{"formula": "aqueous reaction of [Cu(H2O)4]⁺ with C2H3N3 to form [Cu(C2H3N3)(H2O)2]⁺ and 2 H2O", "case": "ligand, in any protonation state: 1,2,3-triazole", "xc": "ωB97M-V/SMD//B3LYP-D4 with 12 explicit outer waters plus a DLPNO-CCSD(T) correction found without them", "remark": "the same calculation in ωB97M-V/SMD missed its lab check; the method's mean absolute error on like measurements is 2.3 log units", "log10 of the complex formation constant at 25 °C": 6.4}
{"formula": "isolated neutral Y–In atom pair", "case": "collision treated classically, repulsive wall only, lowest state found, as a function of relative translational energy", "xc": "scalar-relativistic Hartree-Fock", "remark": "not checked against measurements", "momentum-transport cross section for collisions at 100 eV [Å²]": 5.36, "momentum-transport cross section for collisions at 300 eV [Å²]": 3.27, "momentum-transport cross section for collisions at 1000 eV [Å²]": 1.83, "momentum-transport cross section for collisions at 3000 eV [Å²]": 0.970}
{"formula": "gaseous ZrF4(PMe3)", "case": "name: tetrafluoro(trimethylphosphine)zirconium", "xc": "B2GP-PLYP-D3(BJ)//ωB97X-D3(BJ)", "remark": "not checked against measurements; the ion is at best metastable", "vertical detachment energy of the anion [eV]": 0.83}
{"formula": "Ta", "sg": "Im-3m", "case": "Al randomly substituted for Ta, defect-to-lattice-site ratio 12.0:100", "xc": "PBEsol", "density of states at the Fermi level [states/(eV atom)]": 1.0}
{"formula": "Al3Zr", "sg": "I4/mmm", "case": "substitutional W impurity at the Al site (W_Al), Al 4c site, D0_23 structure", "xc": "LAK + defect scattering theory", "remark": "not checked against measurements", "direction-averaged residual resistivity per atomic percent in the dilute limit [μΩ cm per at.%]": 34.8}
{"formula": "gas-phase dissociative ionization e⁻ + CuCp(PH3) → CuCp + PH3⁺ + 2 e⁻", "xc": "r2SCAN-D4//ωB97X-D3(BJ)", "remark": "not checked against measurements", "minimum energy thermochemically required for the reaction at 0 K [eV]": 11.85}
{"formula": "the gas-phase insertion SiH2(CH3)2 + SiH2 → CH3SiH(CH3)SiH3", "xc": "PW6B95-D3(BJ)//ωB97X-D3(BJ)", "molar reaction enthalpy ΔrH at T = 298 K [kJ mol⁻¹]": -229.8}
{"formula": "a-InGaZnO (In:Ga:Zn = 3:1:1)", "case": "14 O atoms (those within 4 Å of the defect) at an O vacancy holding two H (charge 0; as two H on metals; the missing O was bonded to 3 In and 1 Ga; nearest metals Ga at 1.8 Å, In at 2.3 Å, In at 2.7 Å, In at 2.7 Å and In at 3.4 Å)", "xc": "r2SCAN", "remark": "not checked against measurements; a learned potential made the glass", "average initial-state O 1s BE shift vs. the same atoms in the defect-free cell [eV]": -0.21}
{"formula": "wurtzite GaN with Nd on 4.17% of the cation sites", "case": "stress-free, one quasi-random Ga46Nd2N48 cell, uniform polarization reversal through the layered hexagonal structure", "xc": "HSE06 on r2SCAN+rVV10 geometries", "remark": "not checked against measurements", "polarization switching barrier [meV per formula unit]": 464.3}
{"formula": "adsorbed layer of F atoms on Si-terminated C54-TiSi2(111)", "case": "1.36 nm² surface supercell", "xc": "RPBE//rev-vdW-DF2", "remark": "not checked against measurements; the surface itself rearranges; lies above a mixture of thinner and denser layers in rev-vdW-DF2", "mean energy of formation per adsorbate from F2(g) at 2.2 per nm² [eV]": -3.69}
{"formula": "CH3C(CH)N/Mo(110) adsorption system", "xc": "rev-vdW-DF2", "remark": "this method missed its lab check", "E_f [CH4(g)/NH3(g)/H2(g) reference] [eV]": 1.01}
{"formula": "β-Si3N4(0001) with surface densities of 6.0 nm⁻² for NH2 and 6.0 nm⁻² for NH", "case": "band of the symmetric Si-Cl stretch of Cl bonded to Si (mixed with the skeletal bend at Si bonded to C, two Cl and N; one mode per cell) at the reacting site after the step N-H* + Si(nPr)Cl3 → N-Si(nPr)Cl2* + HCl, 1.5 nm² supercell", "xc": "rev-vdW-DF2", "remark": "such values missed their lab check in r2SCAN+rVV10; the product may have lower forms; less sure, as it couples to atoms that were held", "harmonic vibrational wavenumber ν̃ [cm⁻¹]": 469}